At the one-shot HSE06 on r2SCAN+rVV10 orbitals and geometries level, a freestanding Hf0.5Zr0.5O2 membrane with (010) faces and 4 cation layers, derived from the polar oIII polymorph (Pca2_1) (clean slab, c as the polar axis, Hf layers alternating with Zr layers) (remark: not checked against measurements; the k-mesh can miss a band edge) shows an electron affinity E_vac − E_C (bulk E_C, avg. of both faces) of 2.67 eV.

At the HSE06 on r2SCAN+rVV10 geometries level, a freestanding ZrO2 membrane with (010) faces and 6 cation layers, derived from the polar oIII polymorph (Pca2_1) (unpassivated film, in-plane lattice biaxially strained by -1.5%, c is the polar axis) (remark: not checked against measurements; the k-mesh can miss a band edge) shows an electron affinity E_vac − E_C (bulk E_C, avg. of both faces) of 2.68 eV.

According to r2SCAN+rVV10, a free-standing (110) slab of monoclinic (P21/c) HfO2 with 7 cation layers (without adsorbed species) (remark: not checked against measurements; the k-mesh can miss a band edge) has an electron affinity from the bulk band edge for the surface with the higher vacuum level of 1.71 eV and an E_ea relative to the bulk conduction-band edge (face with the lower vacuum energy) of 1.66 eV.